DFT results

At the r2SCAN + spin-orbit coupling level, holes in α-YSF shows a S at carrier concentration 1e+18 cm⁻³ and T = 300 K of 530 μV K⁻¹, a S at carrier concentration 1e+19 cm⁻³ and T = 300 K of 336 μV K⁻¹, a S at carrier concentration 1e+20 cm⁻³ and T = 300 K of 168 μV K⁻¹ and a S at carrier concentration 1e+21 cm⁻³ and T = 300 K of 69 μV K⁻¹.

At the HSE06 + spin-orbit coupling level, holes in O7 V2 Zr1 (#205) (remark: The holes are so heavy that they may hop rather than move in bands, which the calculation assumes) shows a S at carrier concentration 1e+18 cm⁻³ and T = 300 K of 774 μV K⁻¹, a S at carrier concentration 1e+19 cm⁻³ and T = 300 K of 576 μV K⁻¹, a S at carrier concentration 1e+20 cm⁻³ and T = 300 K of 377 μV K⁻¹ and a S at carrier concentration 1e+21 cm⁻³ and T = 300 K of 177 μV K⁻¹.

At the r2SCAN + spin-orbit coupling level, electrons in C2 O6 Sr1 Zn1 (#148) shows a S at carrier concentration 1e+18 cm⁻³ and T = 300 K of -496 μV K⁻¹, a S at carrier concentration 1e+19 cm⁻³ and T = 300 K of -300 μV K⁻¹, a S at carrier concentration 1e+20 cm⁻³ and T = 300 K of -125 μV K⁻¹ and a S at carrier concentration 1e+21 cm⁻³ and T = 300 K of -33 μV K⁻¹.

According to HSE06 + spin-orbit coupling, electrons in F6 K3 N1 O3 Si1 (#194) (remark: The electrons are so heavy that they may hop rather than move in bands, which the calculation assumes) has a S at carrier concentration 1e+18 cm⁻³ and T = 300 K of -664 μV K⁻¹, a S at carrier concentration 1e+19 cm⁻³ and T = 300 K of -466 μV K⁻¹, a S at carrier concentration 1e+20 cm⁻³ and T = 300 K of -272 μV K⁻¹ and a S at carrier concentration 1e+21 cm⁻³ and T = 300 K of -99 μV K⁻¹.

According to HSE06 + spin-orbit coupling, electrons in Mg1 O8 P2 Sn1 (#12) has a S at carrier concentration 1e+18 cm⁻³ and T = 300 K of -420 μV K⁻¹, a S at carrier concentration 1e+19 cm⁻³ and T = 300 K of -228 μV K⁻¹ and a S at carrier concentration 1e+20 cm⁻³ and T = 300 K of -77 μV K⁻¹.

According to r2SCAN + spin-orbit coupling, electrons in chalcopyrite ZnSiAs2 (#122) has a S at carrier concentration 1e+18 cm⁻³ and T = 300 K of -488 μV K⁻¹, a S at carrier concentration 1e+19 cm⁻³ and T = 300 K of -297 μV K⁻¹, a S at carrier concentration 1e+20 cm⁻³ and T = 300 K of -132 μV K⁻¹ and a S at carrier concentration 1e+21 cm⁻³ and T = 300 K of -51 μV K⁻¹.

At the r2SCAN + spin-orbit coupling level, electrons in Au1 Na1 Te1 (#194) (remark: The undoped crystal's own electrons and holes change the coefficient by 10 μV/K or more up to 10¹⁹ per cm³ at 300 K, up to 10²⁰ at 600 K and up to 10²⁰ at 900 K, and the second set's often at heavier doping and lower temperature too. Those values hang on the overlap, and on giving electrons and holes the same relaxation time. r2SCAN can close a real gap) shows a S at carrier concentration 1e+18 cm⁻³ and T = 300 K of -17 μV K⁻¹, a S at carrier concentration 1e+19 cm⁻³ and T = 300 K of -29 μV K⁻¹ and a S at carrier concentration 1e+20 cm⁻³ and T = 300 K of -35 μV K⁻¹.

According to r2SCAN + spin-orbit coupling, holes in Mg1 Na1 O6 W1 Y1 (#4) (remark: The holes are so heavy that they may hop rather than move in bands, which the calculation assumes) has a S at carrier concentration 1e+18 cm⁻³ and T = 300 K of 770 μV K⁻¹, a S at carrier concentration 1e+19 cm⁻³ and T = 300 K of 571 μV K⁻¹, a S at carrier concentration 1e+20 cm⁻³ and T = 300 K of 374 μV K⁻¹ and a S at carrier concentration 1e+21 cm⁻³ and T = 300 K of 184 μV K⁻¹.

According to r2SCAN + spin-orbit coupling, holes in F1 O2 V1 (#62) has a S at carrier concentration 1e+18 cm⁻³ and T = 300 K of 716 μV K⁻¹, a S at carrier concentration 1e+19 cm⁻³ and T = 300 K of 517 μV K⁻¹, a S at carrier concentration 1e+20 cm⁻³ and T = 300 K of 320 μV K⁻¹ and a S at carrier concentration 1e+21 cm⁻³ and T = 300 K of 129 μV K⁻¹.

At the HSE06 + spin-orbit coupling level, electrons in F1 In1 O3 Te1 (#14) shows a S at carrier concentration 1e+18 cm⁻³ and T = 300 K of -592 μV K⁻¹, a S at carrier concentration 1e+19 cm⁻³ and T = 300 K of -395 μV K⁻¹, a S at carrier concentration 1e+20 cm⁻³ and T = 300 K of -206 μV K⁻¹ and a S at carrier concentration 1e+21 cm⁻³ and T = 300 K of -56 μV K⁻¹.

According to r2SCAN + spin-orbit coupling, holes in B2 Nb3 Ru5 (#127) (remark: The undoped crystal's own electrons and holes change the coefficient by 10 μV/K or more up to 10²¹ per cm³ at 300 K, up to 10²¹ at 600 K and up to 10²¹ at 900 K, and the second set's often at heavier doping and lower temperature too. Those values hang on the overlap, and on giving electrons and holes the same relaxation time. r2SCAN can close a real gap) has a S at carrier concentration 1e+18 cm⁻³ and T = 300 K of 7 μV K⁻¹, a S at carrier concentration 1e+19 cm⁻³ and T = 300 K of 7 μV K⁻¹, a S at carrier concentration 1e+20 cm⁻³ and T = 300 K of 7 μV K⁻¹ and a S at carrier concentration 1e+21 cm⁻³ and T = 300 K of 5 μV K⁻¹.

At the HSE06 + spin-orbit coupling level, holes in K1 P1 (#19) shows a S at carrier concentration 1e+18 cm⁻³ and T = 300 K of 563 μV K⁻¹, a S at carrier concentration 1e+19 cm⁻³ and T = 300 K of 366 μV K⁻¹, a S at carrier concentration 1e+20 cm⁻³ and T = 300 K of 180 μV K⁻¹ and a S at carrier concentration 1e+21 cm⁻³ and T = 300 K of 63 μV K⁻¹.

According to HSE06 + spin-orbit coupling, holes in BaSi2O5 (Pnma) has a S at carrier concentration 1e+18 cm⁻³ and T = 300 K of 752 μV K⁻¹, a S at carrier concentration 1e+19 cm⁻³ and T = 300 K of 553 μV K⁻¹, a S at carrier concentration 1e+20 cm⁻³ and T = 300 K of 357 μV K⁻¹ and a S at carrier concentration 1e+21 cm⁻³ and T = 300 K of 174 μV K⁻¹.

At the r2SCAN + spin-orbit coupling level, holes in Cd1 O6 V2 (#12) shows a S at carrier concentration 1e+18 cm⁻³ and T = 300 K of 798 μV K⁻¹, a S at carrier concentration 1e+19 cm⁻³ and T = 300 K of 600 μV K⁻¹, a S at carrier concentration 1e+20 cm⁻³ and T = 300 K of 402 μV K⁻¹ and a S at carrier concentration 1e+21 cm⁻³ and T = 300 K of 206 μV K⁻¹.

According to r2SCAN + spin-orbit coupling, electrons in ordered Ba0.5Sr0.5S (#166) has a S at carrier concentration 1e+18 cm⁻³ and T = 300 K of -501 μV K⁻¹, a S at carrier concentration 1e+19 cm⁻³ and T = 300 K of -306 μV K⁻¹, a S at carrier concentration 1e+20 cm⁻³ and T = 300 K of -129 μV K⁻¹ and a S at carrier concentration 1e+21 cm⁻³ and T = 300 K of -32 μV K⁻¹.

At the HSE06 + spin-orbit coupling level, electrons in Ag1 As1 Hg1 S3 (#9) shows a S at carrier concentration 1e+18 cm⁻³ and T = 300 K of -438 μV K⁻¹, a S at carrier concentration 1e+19 cm⁻³ and T = 300 K of -244 μV K⁻¹, a S at carrier concentration 1e+20 cm⁻³ and T = 300 K of -81 μV K⁻¹ and a S at carrier concentration 1e+21 cm⁻³ and T = 300 K of -29 μV K⁻¹.